DFT results

| formula | space group | theory | result |
|---|---|---|---|
| Ca8As5P | I-4 | r2SCAN+rVV10 | electronic density of states at the Fermi level N(EF) 0.75 per eV per atom |
| Ti8NiZn3 | P4/mmm | r²SCAN | volume per atom 15.7 Å^3/atom |
| GeIrSc2 | P2_1/m, no. 11 | r²SCAN | average Bader volume of Sc 11.0 Å3; average Bader volume of Ir 27.9 Å3; average Bader volume of Ge 23.8 Å3 |
| BrI2Pa | Imm2, no. 44 | r2SCAN+rVV10 | me*[100] 0.76 m_e; electron effective mass along c 7.1 m_e; me* along b 10 m_e |
| Ca2Rh12Si7 | P-6, no. 174 | r²SCAN | distance between the nearest rhodium and silicon atoms 2.30 Å; distance between the nearest calcium and silicon atoms 3.05 Å |
| B4Co2Ta | Immm, no. 71 | r²SCAN | volume per atom 8.3 Å^3/atom |
| Cr2O4Sr | P2_1/m, no. 11 | r2SCAN+U | largest sphere-integrated spin magnetisation 2.43 μ_B |
| C7H5Cl3O | P2_1/c, no. 14 | r2SCAN+rVV10 | enthalpy of formation -0.18 eV per atom |